Computed values

With r2SCAN+rVV10, we obtain for Rb₄Dy₃NpS₈ (R3̄m, no. 166) a net moment without 4f moments of 4 μB per formula unit and a magnetisation without 4f moments of 0.11 T.

With r2SCAN meta-GGA, we obtain for La₂MnZrS₆ (P2₁/c, no. 14) an electrons per atom (filled shells, La 5d) of 1.7, an electrons per atom (filled shells, La 4f) of 0.2, a band centre from the valence band top (filled shells, La 4f) of -1.92 eV, an electrons per atom (filled shells, Mn 3d) of 5.3, a band centre from the valence band top (filled shells, Mn 3d) of -2.72 eV and an electrons per atom (filled shells, Zr 4d) of 2.6.

With r2SCAN meta-GGA, we obtain for MgWIr₂ (P4/mmm, no. 123) a reflectance (450 nm) of 55 %, a reflectance (550 nm) of 60 %, a reflectance (633 nm) of 62 % and a reflectance (650 nm) of 62 %.

Calculations on CaTiS₃ (Pnma, no. 62) with r2SCAN meta-GGA yield an energy above hull of 66 meV/atom, a cohesive energy of 4.94 eV/atom and a density of 3.07 g/cm³.

With r2SCAN+rVV10 shifted to the HSE06 gap, we obtain for SrAs₂O₄ (C2/m, no. 12) an onset of direct absorption at 1 per μm of 5.01 eV, a theoretical onset above band gap of 0.06 eV, an onset of direct absorption at 10 per μm of 5.05 eV, a direct absorption at 589 nm of 0.00 per μm and an efficiency of an ideal solar cell 0.5 μm thick by direct absorption of 0.0 %.

With r2SCAN meta-GGA, we obtain for Zr3Al3C (Fd-3m) an interband ε2 (0.5 eV) of 77, an interband ε2 (0.75 eV) of 39, an interband ε2 (1 eV) of 32, an interband ε2 (1.25 eV) of 26, an interband ε2 (1.5 eV) of 18 and an interband ε2 (2 eV) of 17.

Calculations on Na₆RuF₁₂ (P1̄, no. 2) with r2SCAN meta-GGA yield a distance to the next valence band of its spin of 0.09 eV and a distance to the valence top of the other spin of 0.04 eV.

Calculations on Cd₆GeO₈ (Fm3̄m, no. 225) with HSE06 hybrid DFT yield a theoretical band gap of 1.43 eV.

With r2SCAN+rVV10, we obtain for CsRbNa₂S₂ (P4mm, no. 99) a nearest neighbours (Na–S) of 2.80 Å, a nearest neighbours (Cs–S) of 3.43 Å and a nearest neighbours (Rb–S) of 3.49 Å.

With r2SCAN meta-GGA, we obtain for K₂CN₂ (C2/m, no. 12) an electron density of states mass of 0.71 m_e, an effective density of conduction states at 300 K of 1.5e+19 per cm³, a distance to the next conduction band of 1.29 eV, a hole mass of 4.0 m_e, a hole density of states mass of 7.7 m_e and an effective density of valence states at 300 K of 5.4e+20 per cm³.

Calculations on Ti₄CP₂N (P3̄m1, no. 164) with r2SCAN meta-GGA yield a plasma frequency of 3.56 eV, a rms Fermi velocity of 3.77 ×10⁵ m/s, a resistivity times mean free path of 14.9 ×10⁻¹⁶ Ω m², a lowest plasma frequency of 2.98 eV, a highest plasma frequency of 3.82 eV and a resistivity times mean free path along best axis of 13.0 ×10⁻¹⁶ Ω m².

Calculations on Na₃ZnIn₃Cl₈ (R3̄m, no. 166) with r2SCAN+rVV10 yield a distance to the next valence band of 0.00 eV.